DFT results

Calculations on TiMo<sub>5</sub>Ir<sub>2</sub> in #115 with MS1 (remark: doubtful: it includes the strain energy of another functional's geometry) yield an enthalpy of formation of -0.24 eV/atom.

With DFT-LDA, we obtain for Cu<sub>4</sub>CdHgCl<sub>8</sub> in #38 (remark: doubtful: it includes the strain energy of another functional's geometry) an enthalpy of formation of -0.69 eV/atom.

Calculations on Rb2PdH6 in Fm-3m with GGA-PBEsol yield an enthalpy of formation of -0.28 eV/atom.

With r2SCAN+D3(BJ), we obtain for MoSeTe in #164 an enthalpy of formation of -0.50 eV/atom.